At the LDA level, In₂Ga₄PAs₅ (space group Pmm2) (-2.4% strain applied along the [001] axis) shows an E_strained − E_unstrained of 3.035 meV/atom and a σ (uniaxial, tension positive) of -1.674 GPa.
According to r2SCAN, Mn3GaN (space group Pm-3m) has a minimum optical phonon frequency ω_min at the Γ point (imaginary modes negative) of 147.8 cm-1.